DFT results

## Ca2Cd6SiGe (P4mm)
revPBE+D3(BJ) results
remark: doubtful: it includes the strain energy of another functional's geometry
energy of mixing from CaCd3Si and CaCd3Ge in the P4/nmm structure: 0.735 meV/atom